Calculated properties

At the DSH level, AgI (P6_3mc, No. 186) shows a theoretical maximum gap around the Fermi energy of 3.323 eV and a theoretical gap between the highest occupied and lowest unoccupied levels of 3.323 eV. Experimentally, AgI (phase not stated) has a band gap of 2.82 eV.